Calculated properties

Si(100)-(2×1), with one Cl on each dimer atom, after replacing 3.4 Cl per nm² by F, removal of one surface atom as SiF2(g), 1.18 nm² cell
functional: HSE06//r²SCAN+rVV10
remark: not checked against measurements; an upper bound
ΔE_rem (minimum over sites found, any ligands supplied by the surface): 5.06 eV